Simulation summary

We ran ωB97M-V//ωB97X-D3(BJ) on gaseous W(CO)5(OH2)⁻ (in loosely held pieces, anion of: aquapentacarbonyltungsten) and found that its ground-state multiplicity is 2. We ran ωB97X-D3(BJ) on the gas-phase ligand exchange InCp + AlCl3 → InCl + AlCpCl2 and found that its r(Al–C) for the bond formed in the second product is 2.19 Å, its MBO(Al–C) for the new bond in the second product is 2.18 and its charge on the aluminum centre in the second product by Hirshfeld partitioning is 0.46 e. When the gas-phase reaction TaEtCl4 → TaEtCl3 + Cl is calculated with ωB97M-V//PBE0-D3(BJ), the bond-breaking enthalpy at 298 K is 367.3 kJ/mol, the ΔG_r at 298 K and 1 bar is 323 kJ/mol, the ΔG_r at 500 K and 1 bar is 293 kJ/mol and the ΔG_r at 700 K and 1 bar is 264 kJ/mol. We ran r2SCAN+rVV10 on trimethylindium adsorbed on bare Mo(110) surface (cell footprint 1.12 nm²) and found that its ΔE_ads for the molecularly adsorbed state (negative = stable) is -0.73 eV. When the etch step *AlF3 + HF(g) → *AlF3-F + H (on 1 O) (HF splitting its H-F bond) on fluorinated α-Al2O3(0001), with 15.3 bridging F per nm² (computational cell spanning 1.37 nm² in the surface plane) is calculated with RPBE//r2SCAN+rVV10 (remark: not checked against measurements; a lower path may exist; a surface atom is also pulled from its site; the reacting atom has left the lattice), the reverse barrier is 4.09 eV. When a full inhibitor layer of (dimethylamino)trimethylsilane (bound by SiMe3(NMe2) → SiC5H14N* + H*) on CoSi2(111) (bare, Si-Co-Si termination) (supercell area 1.10 nm², surface density 2.7 molecules per nm²) is calculated with RPBE//r2SCAN+rVV10 (remark: r2SCAN+rVV10 missed its lab check on layers' densities and losses), the mean energy of reaction per molecule is 0.80 eV and the reaction energy for reinstating the most weakly bound molecule in the layer is 1.27 eV. We ran r2SCAN-D4//ωB97X-D3(BJ) on the gas-phase dissociative ionization e⁻ + ZrCl3(OEt) → ZrCl2(OEt)⁺ + Cl + 2 e⁻ (remark: not checked against measurements) and found that its 0 K thermochemical limit for the reaction is 12.02 eV. We ran PBEsol on r2SCAN geometries on a Co_Si center in WSi2 [#139] (remark: not checked against measurements; may not be converged with the cell's size; the lone guest isn't fully relaxed) and found that its dissolution energy of Co with elemental bulk Co and Si as reference states is 2.06 eV. When an O atom (bonded to 1 In, 1 Ga and 1 Zn; 3.94 Å from the defect) at an O vacancy holding two H (charge +2; as one H on metal and a hydroxyl; the missing O was bonded to 2 In, 1 Ga and 1 Zn; nearest metals Zn at 2.0 Å, Ga at 2.1 Å, In at 2.5 Å, In at 2.9 Å and Ga at 3.2 Å) in a-InGaZnO (In:Ga:Zn = 1:2:1) is calculated with r2SCAN (remark: not checked against measurements; a learned potential made the glass; without the cell's charged background, about 0.2 eV higher per unit of positive charge; with the core hole its sign may differ), the initial-state chemical shift of the O 1s binding energy from its mean in the defect-free film is -0.13 eV and the initial-state O 1s core-level binding energy shift relative to the same atom in the defect-free structure is -0.21 eV. We ran HSE06 on a nearest-neighbor Mg_Si–V_O pair in α-quartz SiO2 (charge +1, spin 1/2, about C1 symmetry, nucleus: Si with 4 O at 1.58 to 1.81 Å, part of the defect, 5.81 Å from the atom with the most spin) (remark: HSE06, which gave the structure, may spread the hole too far; the isotropic part lacks core polarization) and found that its ²⁹Si HFC A_xx (principal value of smallest magnitude) is 0.06 MHz, its middle principal silicon-29 HFC value by magnitude is 0.08 MHz and its ²⁹Si principal hyperfine coupling constant of largest magnitude is -0.13 MHz. We ran r2SCAN+rVV10 on the reaction Si-H + HF → Si-F + H2 of one molecule with one Si-H bond in non-crystalline SiCN hydrogenated to 39 at.% H (cell formula Si36N22C28H54) (at one 1.47 Å bond picked as typical, with the attacked Si bonded to 1 H and 3 N, and the leaving H to 1 Si, in the product) (remark: the glass is a bond-switching model) and found that its d(Si–F) between the attacked atom and the F from the molecule is 1.60 Å. We ran PBE0-D3(BJ)//ωB97X-D3(BJ) on the gas-phase dissociative ionization e⁻ + ZnMe(nPr) → Zn(nPr) + CH3⁺ + 2 e⁻ (remark: not checked against measurements) and found that its 0 K thermochemical limit for the reaction is 12.96 eV.